Calculated properties

* NiAl (CsCl structure) Σ3 (112)[1-10] STGB containing Mg substituted for Al, solute coverage 1.24 atoms/nm²: LAK + Landauer transport (remark: the same calculation in r2SCAN missed its lab check on pure metals' clean boundaries; may not be converged) change in specific resistance relative to the clean grain boundary 0.010 fΩ m², specific resistance 0.316 fΩ m², mean electron reflection probability 24.8 %, area-normalised Landauer conductance, G/A 0.7858 ×10¹⁵ S/m²
* low-density amorphous InGaZnO4 (5.53 g/cm³), O atom (bonded to 1 Ga and 2 Zn at 1.82 to 1.93 Å), no defects, quench #6: HSE06 on r²SCAN geometries (remark: such values missed their lab check; a learned potential made the glass) ¹⁷O quadrupole coupling constant (C_Q) 4.77 MHz
* bare RuAl(110), F atom (in C4F3; bonded to C; F-C 1.34 Å) of reacted hexafluorobutadiene (split into 3 × F (on Al and Ru) and C4F3 (on Al and Ru)), coverage 1.00 per nm²: r²SCAN ΔSCF on r²SCAN+rVV10 geometries (remark: not checked against measurements; other products may be lower) F 1s binding energy shift relative to F bonded to C in gas-phase C4F6 (1.35 Å from its heavy neighbor), with the adsorbate-free surface's work function added -2.76 eV, initial-state part of the F 1s shift (relative to F bonded to C in gaseous C4F6, 1.35 Å from its heavy neighbour, after adding the adsorbate-free surface's work function) -0.15 eV, final-state (screening) part of the F 1s shift (relative to F bonded to C in gaseous C4F6, 1.35 Å from its heavy neighbour, after adding the adsorbate-free surface's work function) -2.61 eV
* the gas-phase dissociative ionization e⁻ + SnH2(PH3) → SnH(PH3)⁺ + H + 2 e⁻: r²SCAN-D4//ωB97X-D3(BJ) (remark: not checked against measurements) thermochemical reaction threshold ΔE(0 K) 9.16 eV
* clean Si(001)-2×1, band of the bend of SiH bonded to three Si (2 modes per cell) at the reacting site after the step SiH4(g) → SiH3* + H* (at the two atoms of one dimer (bare Si and bare Si)), 2.4 nm² cell: DFT (PBEsol) (remark: not checked against measurements; the product may have lower forms; rough, from few k-points) IR band intensity per simulation cell (sum over both field directions parallel to the surface) 500 km/mol
* SiO2(0001) (α-quartz, 9.7 geminal SiOH/nm²), etch step (*O)SiF3 + HCl(g) + H2O(g) → *OH + H2O(g) + SiClF3(g) (HCl breaking the last Si-O back bond, with H2O as the proton's relay; once the site has reacted with 1 HF), in-plane cell area of 1.44 nm²: transition-state theory on HSE06-D3(BJ)//r²SCAN+rVV10 with a CCSD(T) cluster correction (remark: r2SCAN+rVV10 missed its lab check on barriers; a proton is already shared or passed in the adsorbed state; the products lie above the transition state) decadic logarithm of the barrier-crossing rate constant in s⁻¹ from the adsorbed state at 25 °C -12.4, decadic logarithm of the barrier-crossing rate constant in s⁻¹ from the adsorbed state at 250 °C -2.2, decadic logarithm of the barrier-crossing rate constant in s⁻¹ from the adsorbed state at 600 °C 3.1
* buckled-dimer Si0.5Ge0.5(100)p(2×2) surface without adsorbates, surface Si atom (bonded to 3 Ge, and to S of the adsorbate; 0.5 Å below the adsorbate-free surface's top heavy atom) beside reacted H2S (split into SH (on Si) and H (on Ge)), adsorption density 0.82 nm⁻²: r²SCAN on r²SCAN+rVV10 geometries (remark: one random arrangement of the alloy; other products may be lower) Bader atomic charge q(Si) in the electronic ground state 0.90 e, Bader charge on core-ionised Si, counting the hole's positive charge -0.10 e
* reaction Ru(Me-amd)2* + H* → Ru(Me-amd)* + HMe-amd* on Ru/Si-terminated CsCl-type RuSi(110), HMe-amd: N,N'-dimethylacetamidine, Me-amd: N,N'-dimethylacetamidinate: harmonic transition-state theory on rev-vdW-DF2 (remark: this method missed its lab check on barriers; the barrier may be far too high, as the path may not begin at the reactant's lowest pose; DFT didn't follow the whole path) log10(k_f/s⁻¹) at 200 °C, per site at unit coverages -9.5, log10(k_f/s⁻¹) at 300 °C, per site at unit coverages -5.7, log10(k_f/s⁻¹) at 400 °C, per site at unit coverages -3.0, log10 of the site-normalized backward rate constant in s⁻¹ at unit coverages, 300 °C 1.6
* clean Mo(110) surface, reaction nPrCOOH → C4H7O* + O* + H* (in which further bonds part too; nPrCOOH = butanoic acid), 1.12 nm² supercell, gas pressure 10 Pa: transition-state theory on rev-vdW-DF2//r²SCAN+rVV10 (remark: this method missed its lab check on sticking probabilities; other bonds change too) log10 of the reverse rate constant in s⁻¹ at 250 °C -15.1
* MFM capacitor at V = 0 (film: Pca21 Hf0.5Zr0.5O2 (001), both electrodes: W (110)), 8 cation layers, chemically ordered alloy, body-centered cubic W strained into lattice match with the film, sharp-interface monodomain model, P relative to Fm-3m fluorite, top-interface O excess of 1/6 per terminating cation, polarized from bottom to top: r²SCAN+rVV10 (remark: not checked against measurements) electron barrier shift ΔΦ_e at the upper interface (nonstoichiometric minus stoichiometric) -0.03 eV
* CpH adsorbed on bare Rh(111), molecularly adsorbed at 1.01 per nm²: rev-vdW-DF2 (remark: the same calculation in r2SCAN+rVV10 missed its lab check) adsorption energy (negative if bound) -2.30 eV
* electron-impact ion-pair formation from gas-phase PO2(OH) yielding PO2⁺ and OH⁻: CCSD(T)//ωB97X-D3(BJ) (remark: not checked against measurements) thermochemical reaction threshold ΔE(0 K) 13.45 eV
* single molybdenum adatom on Ru(0001) whose surface layer is a quarter Pb: RPBE (remark: the same calculation in r2SCAN+rVV10 missed its lab check on metal adatoms; the adatom is metastable, as it's lower once it enters or rearranges the surface; the added element's arrangement is assumed) E_ads (vs. isolated atom, negative = bound) -4.463 eV
* B_ad on free-standing ML 2H-WSe2: r²SCAN+rVV10 (remark: the same atoms are lower as another defect; such values missed their lab check) E(+/0) - E_VBM 0.82 eV, E_CBM - E(+/0) 0.88 eV, ε(+1/0) − E_vac -4.53 eV, E(0/-) - E_VBM 1.71 eV, E_CBM - E(0/-) -0.01 eV, ε(0/-1) − E_vac -3.64 eV
* clean W(110) surface, (cyclopentadienyl)tris(dimethylamido)hafnium adsorbed on a full inhibitor layer of benzotriazole (bound by benzotriazole → C6H5N3*; 2.0 per nm²), less one molecule per cell,, supercell area of 1.48 nm²: r²SCAN+rVV10 d(C_ads–W_surf), shortest 2.14 Å, vertical position of the precursor's Hf atom relative to the topmost non-hydrogen atom of the unperturbed layer, positive above 2.0 Å, Bader charge of the adsorbate -1.05 e
* a-HfAl2O5, one H2O molecule: PBE0-D3(BJ) on r²SCAN+rVV10 geometries (remark: not checked against measurements; a learned potential made the glass; for the intact gas, which may also react with the glass; may be too low, as a cell with no path isn't counted; in some cells the gas reacts beyond the saddle) median activation energy of permeability for 2 model cells (peak of the lowest-barrier path across the glass, gas-phase reference) 1.68 eV
* amorphous phase of In-Ga-Zn-O with 1:3:2 cation stoichiometry, In atom (bonded to 5 O and 1 H; to 5 O without the defect; 2.23 Å from the defect) at an O vacancy holding two H (charge +2; as one H on metal and a hydroxyl; the missing O was bonded to 2 In and 1 Ga; nearest metals Ga at 1.9 Å, In at 2.1 Å, In at 2.2 Å, Ga at 3.2 Å and Ga at 3.2 Å): HSE06 on r²SCAN geometries (remark: such values missed their lab check, which had only other elements; a learned potential made the glass) QCC C_Q for In-115 401 MHz
* amorphous HfO2 with 6.7 OH/nm², HfCl4 adsorbed on a full inhibitor layer of pyrrole (bound by pyrrole + OH* → C4H4N* + H2O; 3.3 per nm²), supercell area of 1.19 nm²: rev-vdW-DF2//r²SCAN+rVV10 (remark: not checked against measurements; one patch of a glass that a learned potential made) molecular adsorption energy, E(surface + molecule) − E(surface) − E(molecule) -0.80 eV
* interstitial molecular O2 in amorphous Ga2O3, site next to a void, relaxing at q = 0 to triplet O2 with no O–metal bonds: DD-PBE0 (remark: a learned potential made the glass; not checked against measurements, and a related check on crystals missed; one site in one model) effective Hubbard correlation energy U of the defect 0.33 eV
* amorphous In2O3, In atom (bonded to 7 O; 3.68 Å from the defect) at an O vacancy (charge +2; the missing O was bonded to 3 In; nearest metals In at 2.2 Å, In at 2.6 Å, In at 2.7 Å, In at 3.4 Å and In at 3.7 Å): LAK on r²SCAN geometries (remark: such values missed their lab check, which had only other elements; a learned potential made the glass; includes a lasting rearrangement of the glass) QCC C_Q for In-115 39 MHz
* the gas-phase reaction Zr(OtBu)4 → Zr(OH)(OtBu)3 + Me2C=CH2: ωB97M-V//PBE0-D3(BJ) (remark: not checked against measurements) enthalpy change of the reaction at 298 K 73.6 kJ/mol, reaction free energy at 298 K and 1 bar 20 kJ/mol, reaction free energy at 500 K and 1 bar -19 kJ/mol, reaction free energy at 700 K and 1 bar -58 kJ/mol
* B- and P-doped silica glass with B:P:Si = 3:2:14 (simulated as Si28B6P4O75), one NO molecule, at one cell's bottleneck, in a ring of 5 Si, 1 B, 1 P and 7 O atoms, centred 2.21 Å from the nearest atom of the undisturbed glass, closest contact N to B 2.52 Å: r²SCAN on r²SCAN+rVV10 geometries (remark: not checked against measurements; the glass is a bond-switching model; the search can miss sites where the gas takes an electron or reacts) permeation barrier (highest point on the lowest-barrier path through the glass, relative to the free gas) 0.65 eV, migration barrier from the lowest-energy site to the highest saddle point on the most favorable path through the glass 0.76 eV
* the reaction Mo(NH)(OH)Cl* → Mo(NH)Cl* + OH* on Mo/N-terminated β-Mo2N(001): harmonic transition-state theory on RPBE//rev-vdW-DF2 log10(k_f/s⁻¹) at 200 °C 6.9, log10(k_f/s⁻¹) at 300 °C 7.9, log10(k_f/s⁻¹) at 400 °C 8.6, log10 of the site-normalized backward rate constant in s⁻¹ at unit coverages, 300 °C 9.9
* Hf2Al intermetallic [I4/mcm], structure optimized with r2SCAN: LAK ρ₀λ product along a (constant mean free path approximation) 19.5 ×10⁻¹⁶ Ω m², ρ₀λ product along c (constant mean free path approximation) 8.64 ×10⁻¹⁶ Ω m², ρ_0λ from the directionally averaged conductivity in the constant-mean-free-path approximation 13.8 ×10⁻¹⁶ Ω m²
* gas-phase dissociation AlH2(NEt2) → AlH2 + NEt2: PBE0-D3(BJ)//ωB97X-D3(BJ) (remark: not checked against measurements) bond dissociation energy (BDE) at 0 K 3.78 eV
* Al-substituted rutile TiO2 (16-f.u. supercell, 2 Al_Ti, 1 oxygen vacancy), lowest arrangement found, (101) film at 0% biaxial strain, space group Fmm2, the ideal rutile cell's axes, single domain at 0 K and fixed strain: r²SCAN+rVV10 with PBEsol's Born charges and ε∞ (remark: this method missed its lab check; functionals give different space groups; for one orientation of the dopants; the cell is polar, so this may be a frozen ferroelectric's response; r2SCAN+rVV10 missed a lab check of how strain shifts anatase's soft mode; undoped rutile TiO2 comes out much too soft) polarisation response to a 1 MV/cm field normal to the film, in the more polarisable sense 17.00 μC cm⁻², stored energy density U (E = 1 MV/cm, out of plane, softer polarity) 6.03 J/cm³
* gas-phase dissociative ionization e⁻ + GaMe3(NHMe2) → GaMe3⁺ + HNMe2 + 2 e⁻: r²SCAN-D4//ωB97X-D3(BJ) (remark: not checked against measurements) thermochemical reaction threshold ΔE(0 K) 9.23 eV
* clean anatase TiO2(101) surface, Mo atom (in F5Mo; bonded to 5 F, and to O of the surface) of reacted MoF6 (split into F5Mo (on O and Ti) and F (on Ti)), adsorption density 0.86 nm⁻²: PBEsol ΔSCF on r²SCAN+rVV10 geometries (remark: its lab check passed, but had no case like this; its calibration, in a metal, may not carry over; other products may be lower; less sure, as electrons probably drifted into a level that the hole pulls down; functionals disagree widely; less sure for a transition metal in a compound) Mo 3d5/2 core ionization energy (relative to the vacuum level of the surface with no adsorbate, calibrated using one experimental peak) 239.33 eV
* gas-phase dissociative electron attachment e⁻ + Si(OH)2(OMe) → Si(OH)2 + OCH3⁻: r²SCAN-D4//ωB97X-D3(BJ) (remark: not checked against measurements) thermochemical reaction threshold ΔE(0 K) 1.54 eV
* bare Cu(111), reaction HfCpCl3 → Hf(C5H5)Cl2* + Cl* (HfCpCl3 = trichloro(cyclopentadienyl)hafnium) at a full inhibitor layer of butanethiol (bound by BuSH → C4H9S* + ½ H2; 6.1 per nm²), less one molecule per cell,, 1.48 nm² cell, gas at 10 Pa: transition-state theory on optB88-vdW//r²SCAN+rVV10 (remark: not checked against measurements; with estimated vibrations) log10(k/s⁻¹) from the adsorbed state at 250 °C -14.3
* amorphous oxide of In and Zn in the atomic ratio 1:3, O atom (bonded to 1 In and 3 Zn; 3.08 Å from the defect) at an O vacancy holding two H (charge +2; as one H on metal and a hydroxyl; the missing O was bonded to 1 In and 3 Zn; nearest metals Zn at 1.9 Å, Zn at 1.9 Å, In at 2.4 Å, Zn at 2.5 Å and Zn at 3.0 Å): LAK on r²SCAN geometries (remark: such values missed their lab check; a learned potential made the glass) ¹⁷O quadrupole coupling constant (C_Q) 1.19 MHz
* YPd2Si2 [I4/mmm]: r²SCAN + spin-orbit coupling (remark: not checked against measurements) ρ₀λ product along a (constant mean free path approximation) 15.0 ×10⁻¹⁶ Ω m², ρ₀λ product along c (constant mean free path approximation) 7.64 ×10⁻¹⁶ Ω m², (ρ₀λ)_avg, average over transport directions, constant mean free path 11.3 ×10⁻¹⁶ Ω m²